Simulation summary

Within r2SCAN, LaCu4AsP2 in P4/nmm is found to have an average interband contribution to Im(ε) in the 800–2500 nm range of 8.8.
Within r2SCAN, rhombohedral La3Ni8Ag in R3m, no. 160 is found to have an average interband contribution to Im(ε) in the 800–2500 nm range of 48.
hexagonal Sc10Si3Sb3 in P-62m, no. 189 was studied in r2SCAN, where its average interband contribution to Im(ε) in the 800–2500 nm range equals 23.
Within r2SCAN, orthorhombic Sc2Co2Sn in Cmmm, no. 65 is found to have an average interband contribution to Im(ε) in the 800–2500 nm range of 25.
Within r2SCAN, rhombohedral Bi6VO12 in R-3, no. 148 is found to have an average interband contribution to Im(ε) in the 800–2500 nm range of 2.4.
tetragonal Mg2HfRh4Sn in P4/mmm, no. 123 was studied in r2SCAN, where its average interband contribution to Im(ε) in the 800–2500 nm range equals 26.
Sc6Si2SeS3 in C2/m was studied in r2SCAN, where its average interband contribution to Im(ε) in the 800–2500 nm range equals 12.
trigonal LaRhSe in P3m1, no. 156 was studied in r2SCAN, where its average interband contribution to Im(ε) in the 800–2500 nm range equals 10.
Within r2SCAN, γ-ZrNiH3 is found to have an average interband contribution to Im(ε) in the 800–2500 nm range of 16.
Within r2SCAN, tetragonal MgGa6Sn in P4/mmm, no. 123 is found to have an average interband contribution to Im(ε) in the 800–2500 nm range of 101.
Within r2SCAN, tetragonal Y2Rh5ZnB2 in P4/mbm, no. 127 is found to have an average interband contribution to Im(ε) in the 800–2500 nm range of 27.
Within r2SCAN, Re6CoPd in P-6m2 is found to have an average interband contribution to Im(ε) in the 800–2500 nm range of 51.
Within r2SCAN, tetragonal V3W in P4/mmm, no. 123 is found to have an average interband contribution to Im(ε) in the 800–2500 nm range of 32.
ScTiZn2 in P4/mmm was studied in r2SCAN, where its average interband contribution to Im(ε) in the 800–2500 nm range equals 21.
Within r2SCAN, CuAu8Zn2 in C2/m is found to have an average interband contribution to Im(ε) in the 800–2500 nm range of 30.
orthorhombic IrGaB in Cmcm, no. 63 was studied in r2SCAN, where its average interband contribution to Im(ε) in the 800–2500 nm range equals 17.
tetragonal ScMn2B2 in I4/mmm, no. 139 was studied in r2SCAN, where its average interband contribution to Im(ε) in the 800–2500 nm range equals 25.
Within r2SCAN, orthorhombic CrIr in Cmmm, no. 65 is found to have an average interband contribution to Im(ε) in the 800–2500 nm range of 41.
Within r2SCAN, orthorhombic Pt6Cu5Si in Immm, no. 71 is found to have an average interband contribution to Im(ε) in the 800–2500 nm range of 27.
hexagonal LaCo3Ni2 in P6/mmm, no. 191 was studied in r2SCAN, where its average interband contribution to Im(ε) in the 800–2500 nm range equals 39.
Zr2Ga2Al in P4/mbm was studied in r2SCAN, where its average interband contribution to Im(ε) in the 800–2500 nm range equals 28.
Within r2SCAN, tetragonal Zr5CuIn4 in P4/mmm, no. 123 is found to have an average interband contribution to Im(ε) in the 800–2500 nm range of 35.
orthorhombic Gd5Si4 in Pnma, no. 62 was studied in r2SCAN, where its average interband contribution to Im(ε) in the 800–2500 nm range equals 17.
Within r2SCAN, ZrPdAu2 in Pmmn is found to have an average interband contribution to Im(ε) in the 800–2500 nm range of 27.
Within r2SCAN, tetragonal TaRu3Al2 in P4/mmm, no. 123 is found to have an average interband contribution to Im(ε) in the 800–2500 nm range of 7.5.
RuZn2Si in P63/mmc was studied in r2SCAN, where its average interband contribution to Im(ε) in the 800–2500 nm range equals 12.
tetragonal LaMgB12 in P4/mmm, no. 123 was studied in r2SCAN, where its average interband contribution to Im(ε) in the 800–2500 nm range equals 5.4.
Within r2SCAN, Rh2Cu5 in C2/c is found to have an average interband contribution to Im(ε) in the 800–2500 nm range of 54.
Within r2SCAN, tetragonal CaLa2Pt2 in P4/mbm, no. 127 is found to have an average interband contribution to Im(ε) in the 800–2500 nm range of 38.
orthorhombic Y2Ag2Ge3 in Cmcm, no. 63 was studied in r2SCAN, where its average interband contribution to Im(ε) in the 800–2500 nm range equals 24.
Within r2SCAN, monoclinic ordered RhGe0.25Si0.75 in Pm, no. 6 is found to have an average interband contribution to Im(ε) in the 800–2500 nm range of 9.7.
Within r2SCAN, tetragonal MgPd5Ga in P4/mmm, no. 123 is found to have an average interband contribution to Im(ε) in the 800–2500 nm range of 27.